Simulation summary

Within dielectric-dependent PBE0, amorphous B0.6Nb0.4O1.9 on InGaSb2 (remark: a learned potential made the glass; this method failed its lab check) is found to have a calculated insulator gap of 6.251 eV.